Calculated properties

Formula & Space group & Theory & Result \\
\hline
TiCu2P2 & P63/mmc & DFT (r2SCAN) & (ρλ)_max (worst transport axis) 59.2 ×10⁻¹⁶ Ω m² \\
FePd$_{6}$Au & P4/mmm, no. 123 & DFT (r2SCAN) & (ρλ)_max (worst transport axis) 10.8 ×10⁻¹⁶ Ω m²; spin polarization P of the electric current 35 % \\
YSb$_{2}$ & C2/m, no. 12 & r2SCAN+rVV10 & (ρλ)_max (worst transport axis) 100 ×10⁻¹⁶ Ω m² \\
Co2CuSnGe & Pmma & DFT (r2SCAN) & (ρλ)_max (worst transport axis) 26.6 ×10⁻¹⁶ Ω m²; spin polarization P of the electric current 20 % \\
Sr2PdAu3Al4 & P-4m2 & DFT (r2SCAN) & (ρλ)_max (worst transport axis) 27.0 ×10⁻¹⁶ Ω m² \\
LaAuSb & P63/mmc & r2SCAN+rVV10 & (ρλ)_max (worst transport axis) 589 ×10⁻¹⁶ Ω m² \\
Ti$_{4}$GaC$_{3}$ MAX phase & - & DFT (r2SCAN) & (ρλ)_max (worst transport axis) 76.9 ×10⁻¹⁶ Ω m² \\
Sc$_{2}$HfTi$_{3}$N$_{6}$ & C2/m, no. 12 & DFT (r2SCAN) & (ρλ)_max (worst transport axis) 10.9 ×10⁻¹⁶ Ω m² \\